Calculated properties

an O vacancy in amorphous InGaZnO4 of low density (5.24 g/cm³), 168-atom sample no. 5 by HSE06 + transition-state theory with r²SCAN prefactors (remark: a learned potential made the glass; not checked against measurements; corrected for the glass's own relaxation) => activation energy for defect diffusion (charge +2, 100–400 °C) 2.10 eV, base-10 logarithm of the diffusivity prefactor D0 in cm²/s in the +2 charge state, 100–400 °C 0.2
interstitial H in amorphous Ga-Zn oxide (Ga:Zn = 5:1), 174-atom sample no. 4 by HISS + transition-state theory with r²SCAN prefactors (remark: a learned potential made the glass; the activation energy is too high, to judge by measurements) => activation energy for defect diffusion (charge +1, 100–400 °C) 1.66 eV, base-10 logarithm of the diffusivity prefactor D0 in cm²/s in the +1 charge state, 100–400 °C -0.8
hydrogen interstitial defect in a-In-Ga-O, In/Ga = 3/1, 180-atom cell, configuration 5 by HISS + transition-state theory with r²SCAN prefactors (remark: a learned potential made the glass; the activation energy is too high, to judge by measurements) => activation energy for defect diffusion (charge +1, 100–400 °C) 1.59 eV, base-10 logarithm of the diffusivity prefactor D0 in cm²/s in the +1 charge state, 100–400 °C -0.6
interstitial H in amorphous Ga-Zn oxide (Ga:Zn = 1:1), 162-atom sample no. 6 by HSE06 (relaxed in HSE06) + transition-state theory with r²SCAN prefactors (remark: a learned potential made the glass; the activation energy is too high, to judge by measurements) => activation energy for defect diffusion (charge +1, 100–400 °C) 1.17 eV, base-10 logarithm of the diffusivity prefactor D0 in cm²/s in the +1 charge state, 100–400 °C -2.0
O vacancy in amorphous In–Ga–Zn–O with a cation ratio In:Ga:Zn of 1:2:1, 171-atom cell, configuration 5 by r²SCAN + transition-state theory (remark: a learned potential made the glass; not checked against measurements; corrected for the glass's own relaxation) => activation energy for defect diffusion (charge +2, 100–400 °C) 1.56 eV, base-10 logarithm of the diffusivity prefactor D0 in cm²/s in the +2 charge state, 100–400 °C -1.3
oxygen vacancy in amorphous In–Zn–O (In:Zn = 1:1), 162-atom cell, configuration 7 by HSE06 + transition-state theory with r²SCAN prefactors (remark: a learned potential made the glass; not checked against measurements; corrected for the glass's own relaxation) => activation energy for defect diffusion (charge +2, 100–400 °C) 1.41 eV, base-10 logarithm of the diffusivity prefactor D0 in cm²/s in the +2 charge state, 100–400 °C -1.3
hydrogen interstitial defect in a-In-Zn-O, In/Zn = 2/1, 168-atom cell, configuration 2 by HSE06 (relaxed in HSE06) + transition-state theory with r²SCAN prefactors (remark: a learned potential made the glass; the activation energy is too high, to judge by measurements) => activation energy for defect diffusion (charge +1, 100–400 °C) 1.36 eV, base-10 logarithm of the diffusivity prefactor D0 in cm²/s in the +1 charge state, 100–400 °C -0.7
oxygen vacancy in amorphous In–Ga–O (In:Ga = 1:5), 180-atom cell, configuration 5 by HSE06 + transition-state theory with r²SCAN prefactors (remark: a learned potential made the glass; not checked against measurements) => activation energy for defect diffusion (charge +2, 100–400 °C) 1.47 eV, base-10 logarithm of the diffusivity prefactor D0 in cm²/s in the +2 charge state, 100–400 °C -1.2
interstitial H in amorphous In-Ga-Zn oxide (In:Ga:Zn = 1:1:4), 156-atom sample no. 2 by DD-PBE0 + transition-state theory with r²SCAN prefactors (remark: a learned potential made the glass; the activation energy is too high, to judge by measurements) => activation energy for defect diffusion (charge +1, 100–400 °C) 1.28 eV, base-10 logarithm of the diffusivity prefactor D0 in cm²/s in the +1 charge state, 100–400 °C -1.0
hydrogen interstitial defect in a-In-Ga-O, In/Ga = 1/2, 180-atom cell, configuration 5 by HSE06 (relaxed in HSE06) + transition-state theory with r²SCAN prefactors (remark: a learned potential made the glass; the activation energy is too high, to judge by measurements) => activation energy for defect diffusion (charge +1, 100–400 °C) 1.31 eV, base-10 logarithm of the diffusivity prefactor D0 in cm²/s in the +1 charge state, 100–400 °C -0.7
H interstitial in 3:1:2 (In:Ga:Zn) amorphous In-Ga-Zn oxide, sample mean by DD-PBE0 + transition-state theory with r²SCAN prefactors (remark: a learned potential made the glass; the activation energy is too high, to judge by measurements) => activation energy for defect diffusion (charge +1, 100–400 °C) 1.22 eV
an O vacancy in amorphous In-Zn oxide (In:Zn = 1:2), 156-atom sample no. 1 by HISS + transition-state theory with r²SCAN prefactors (remark: a learned potential made the glass; not checked against measurements) => activation energy for defect diffusion (charge +2, 100–400 °C) 1.36 eV, base-10 logarithm of the diffusivity prefactor D0 in cm²/s in the +2 charge state, 100–400 °C -1.2